Calculations on In2ClF (#11) with r2SCAN+rVV10 yield a calculated band gap of 0.51 eV.

When TaB2 (P6/mmm) is measured, the band gap is 0 eV (metallic, no gap). Calculations on AlB2-type TaB2 (#191) with DFT (PBE) yield a calculated band gap of 0.00 eV.